Simulation summary

formula & space group & functional & result \\
\hline
Zn31CdS20Te12 & P3m1 & HSE & calculated largest E_g near the Fermi energy 1.125 eV; calculated HOMO-LUMO gap 1.125 eV \\
hafnium copper silicide Hf₂CuSi₄ & No. 63 & PET-OMAD-S (machine-learned potential) & average volume per atom 15.3 Å³/atom \\